{"compound": "bare NiSi(010), in the setting Pnma, whose b is the shortest axis", "system": "N atom (bonded to 2 C and Ta) of intact adsorbed Ta(NtBu)(NEt2)3, coverage 0.44 per nm²", "method": "RPBE ΔSCF on r2SCAN+rVV10 geometries", "remark": "not checked against measurements; the thin slab distorts; the surface is metastable, as it has a lower form", "core-level N 1s binding-energy shift (relative to N bonded to 2 C and Ta in gaseous Ta(NtBu)(NEt2)3, after adding the adsorbate-free surface's work function) [eV]": 0.40}
{"compound": "O-covered Ir(111) (0.25 ML, fcc sites, 2×2)", "system": "N atom (bonded to 2 H and C, and to Ir of the surface; donating 2 H bonds to O) of intact adsorbed tBuNH2, surface concentration Γ = 0.98 nm⁻²", "method": "RPBE ΔSCF on r2SCAN+rVV10 geometries", "remark": "not checked against measurements", "core-level N 1s binding-energy shift (relative to N bonded to 2 H and C in gaseous tBuNH2, after adding the adsorbate-free surface's work function) [eV]": 0.32}